Computed values

We ran transition-state theory on r2SCAN+rVV10 on hexanethiol adsorbed on amorphous SiO<sub>2</sub> with 4.1 OH/nm² (1.45 nm² cell, gas at 10 Pa) (remark: not checked against measurements; one patch of a glass that a learned potential made; the slab has a lower form) and found that its log10 θ<sub>mol</sub>,eq (fractional, non-reactive) at 250 °C is -4.7.